Calculated properties

Compound	System	Method	Remark	⟨ε_∞⟩
polar orthorhombic (Pca21) Hf0.5Zr0.5O2 with Y on 12.5% of the cation sites, Ge on 6.25% of the cation sites and compensating vacancies on 3.12% of the O sites	stress-free, one quasi-random Hf13Zr13Y4Ge2O62 cell	r2SCAN meta-GGA	not checked against measurements	4.65